amorphous InGaZnO4 (cooled at 270 K/ps), Zn atom (with a share of the trapped electrons; neighbours O at 1.92, 2.10 and 2.19 Å; nearest metal In at 2.68 Å; 1.73 Å from the defect) at an O vacancy (charge 0; the missing O was bonded to 1 In and 3 Zn; nearest metals In at 1.4 Å, Zn at 1.7 Å, Zn at 2.1 Å, Zn at 2.4 Å and Ga at 3.7 Å) | r2SCAN (remark: not checked against measurements; a learned potential made the glass; with the core hole its sign may differ) | Zn 1s binding energy shift in the initial-state approximation, relative to the Zn mean in the pristine film 1.32 eV | initial-state contribution to the Zn 1s binding energy shift, referenced to the same atom with no defect present 1.06 eV
amorphous In-Ga-Zn-O (In:Ga:Zn = 5:1:3), Zn atom (bonded to 5 O; 3.86 Å from the defect) at an O vacancy holding two H (charge 0; as two H on metals; the missing O was bonded to 3 In and 1 Ga; nearest metals Ga at 1.9 Å, In at 2.3 Å, In at 2.3 Å, In at 2.4 Å and In at 3.5 Å) | r2SCAN (remark: not checked against measurements; a learned potential made the glass; with the core hole its sign may differ) | Zn 1s binding energy shift in the initial-state approximation, relative to the Zn mean in the pristine film -0.14 eV | initial-state contribution to the Zn 1s binding energy shift, referenced to the same atom with no defect present -0.02 eV
a-InZnO (In:Zn = 1:3), Zn atom (neighbours O at 1.98, 1.98 and 2.06 Å; H at 1.64 Å; nearest metal Zn at 2.88 Å; 1.64 Å from the defect) at an O vacancy holding two H (charge 0; as two H on metals; the missing O was bonded to 1 In and 3 Zn; nearest metals Zn at 2.1 Å, Zn at 2.1 Å, Zn at 2.3 Å, In at 2.3 Å and Zn at 3.2 Å) | r2SCAN (remark: not checked against measurements; a learned potential made the glass; with the core hole its sign may differ) | Zn 1s binding energy shift in the initial-state approximation, relative to the Zn mean in the pristine film 0.66 eV | initial-state contribution to the Zn 1s binding energy shift, referenced to the same atom with no defect present 0.54 eV
amorphous In-Ga-Zn-O (In:Ga:Zn = 2:1:1), Zn atom (bonded to 4 O; 2.82 Å from the defect) at an O vacancy (charge +2; the missing O was bonded to 3 In; nearest metals In at 2.2 Å, In at 2.5 Å, Ga at 2.7 Å, Zn at 2.7 Å and Zn at 2.8 Å) | r2SCAN (remark: not checked against measurements; a learned potential made the glass; includes a lasting rearrangement of the glass; without the cell's charged background, about 0.2 eV higher per unit of positive charge; with the core hole its sign may differ) | Zn 1s binding energy shift in the initial-state approximation, relative to the Zn mean in the pristine film 0.07 eV | initial-state contribution to the Zn 1s binding energy shift, referenced to the same atom with no defect present 0.20 eV
amorphous In-Ga-Zn-O (In:Ga:Zn = 1:3:2), Zn atom (bonded to 4 O; 3.38 Å from the defect) at interstitial H (charge -1; as H on metal; nearest metals Ga at 1.6 Å, Ga at 2.5 Å, Zn at 2.8 Å, Zn at 2.9 Å and Zn at 3.4 Å) | r2SCAN (remark: not checked against measurements; a learned potential made the glass; usually not the lowest form at this charge; includes a lasting rearrangement of the glass; without the cell's charged background, about 0.2 eV higher per unit of positive charge; with the core hole its sign may differ) | Zn 1s binding energy shift in the initial-state approximation, relative to the Zn mean in the pristine film -0.04 eV | initial-state contribution to the Zn 1s binding energy shift, referenced to the same atom with no defect present 0.04 eV
amorphous In-Ga-Zn oxide (In:Ga:Zn = 3:1:2), Zn atom (bonded to 5 O; 3.86 Å from the defect) at interstitial H (charge +1; as a hydroxyl; nearest metals Zn at 2.3 Å, Zn at 2.5 Å, Zn at 2.5 Å, In at 2.6 Å and In at 2.7 Å) | r2SCAN (remark: not checked against measurements; a learned potential made the glass; without the cell's charged background, about 0.2 eV higher per unit of positive charge; with the core hole its sign may differ) | Zn 1s binding energy shift in the initial-state approximation, relative to the Zn mean in the pristine film 0.14 eV | initial-state contribution to the Zn 1s binding energy shift, referenced to the same atom with no defect present 0.07 eV
a-GaZnO (Ga:Zn = 1:5), Zn atom (bonded to 3 O and 1 H; to 3 O without the defect; 2.11 Å from the defect) at an O vacancy holding two H (charge 0; as two H on metals; the missing O was bonded to 4 Zn; nearest metals Zn at 1.7 Å, Zn at 1.8 Å, Zn at 2.8 Å, Zn at 2.9 Å and Zn at 3.7 Å) | r2SCAN (remark: not checked against measurements; a learned potential made the glass; with the core hole its sign may differ) | Zn 1s binding energy shift in the initial-state approximation, relative to the Zn mean in the pristine film 0.13 eV | initial-state contribution to the Zn 1s binding energy shift, referenced to the same atom with no defect present -0.41 eV
amorphous In-Ga-Zn-O (In:Ga:Zn = 5:1:6), Zn atom (bonded to 4 O; 3.82 Å from the defect) at interstitial H (charge -1; as H on metal; nearest metals Zn at 1.6 Å, In at 2.0 Å, Zn at 3.0 Å, Ga at 3.1 Å and Zn at 3.2 Å) | r2SCAN (remark: not checked against measurements; a learned potential made the glass; usually not the lowest form at this charge; without the cell's charged background, about 0.2 eV higher per unit of positive charge; with the core hole its sign may differ) | Zn 1s binding energy shift in the initial-state approximation, relative to the Zn mean in the pristine film -0.11 eV | initial-state contribution to the Zn 1s binding energy shift, referenced to the same atom with no defect present 0.04 eV
amorphous In-Ga-Zn oxide (In:Ga:Zn = 1:3:6), Zn atom (bonded to 5 O; 3.40 Å from the defect) at interstitial H (charge -1; as H on metal; nearest metals Zn at 1.6 Å, Zn at 1.7 Å, Ga at 2.3 Å, Zn at 2.9 Å and Zn at 3.0 Å) | r2SCAN (remark: not checked against measurements; a learned potential made the glass; usually not the lowest form at this charge; without the cell's charged background, about 0.2 eV higher per unit of positive charge; with the core hole its sign may differ) | Zn 1s binding energy shift in the initial-state approximation, relative to the Zn mean in the pristine film -0.31 eV | initial-state contribution to the Zn 1s binding energy shift, referenced to the same atom with no defect present -0.03 eV
a-InZnO (In:Zn = 1:5), Zn atom (bonded to 4 O; 3.79 Å from the defect) at interstitial H (charge -1; as a hydroxyl; nearest metals Zn at 2.3 Å, Zn at 2.3 Å, In at 2.5 Å, Zn at 2.6 Å and Zn at 2.6 Å) | r2SCAN (remark: not checked against measurements; a learned potential made the glass; it may ionize in a larger cell; metals trap two of the electrons, and in HSE06 such forms are almost never as stable as charge +1; includes a lasting rearrangement of the glass; without the cell's charged background, about 0.2 eV higher per unit of positive charge; with the core hole its sign may differ) | Zn 1s binding energy shift in the initial-state approximation, relative to the Zn mean in the pristine film -0.32 eV | initial-state contribution to the Zn 1s binding energy shift, referenced to the same atom with no defect present -0.05 eV
amorphous In-Ga-Zn-O (In:Ga:Zn = 1:1:4), Zn atom (bonded to 4 O; to 5 O without the defect; 2.70 Å from the defect) at an O vacancy (charge +2; the missing O was bonded to 1 In and 3 Zn; nearest metals In at 1.6 Å, Zn at 2.5 Å, Zn at 2.5 Å, Zn at 2.7 Å and Ga at 3.0 Å) | r2SCAN (remark: not checked against measurements; a learned potential made the glass; without the cell's charged background, about 0.2 eV higher per unit of positive charge; with the core hole its sign may differ) | Zn 1s binding energy shift in the initial-state approximation, relative to the Zn mean in the pristine film 0.20 eV | initial-state contribution to the Zn 1s binding energy shift, referenced to the same atom with no defect present 0.26 eV
amorphous In-Ga-Zn-O (In:Ga:Zn = 4:2:3), Zn atom (bonded to 4 O; 3.64 Å from the defect) at an O vacancy holding one H (charge -1; as H on metal; the missing O was bonded to 1 In, 1 Ga and 2 Zn; nearest metals In at 1.4 Å, In at 2.1 Å, In at 2.1 Å, Zn at 3.0 Å and Ga at 3.4 Å) | r2SCAN (remark: not checked against measurements; a learned potential made the glass; metals trap two of the electrons, and in HSE06 such forms are almost never as stable as charge +1; without the cell's charged background, about 0.2 eV higher per unit of positive charge; with the core hole its sign may differ) | Zn 1s binding energy shift in the initial-state approximation, relative to the Zn mean in the pristine film 0.14 eV | initial-state contribution to the Zn 1s binding energy shift, referenced to the same atom with no defect present -0.13 eV
amorphous In-Ga-Zn-O (In:Ga:Zn = 2:1:2), Zn atom (bonded to 4 O; 3.17 Å from the defect) at an O vacancy (charge +2; the missing O was bonded to 2 In, 1 Ga and 1 Zn; nearest metals Zn at 2.0 Å, Ga at 2.4 Å, In at 2.4 Å, In at 2.4 Å and Zn at 3.2 Å) | r2SCAN (remark: not checked against measurements; a learned potential made the glass; includes a lasting rearrangement of the glass; without the cell's charged background, about 0.2 eV higher per unit of positive charge; with the core hole its sign may differ) | Zn 1s binding energy shift in the initial-state approximation, relative to the Zn mean in the pristine film 0.23 eV | initial-state contribution to the Zn 1s binding energy shift, referenced to the same atom with no defect present 0.33 eV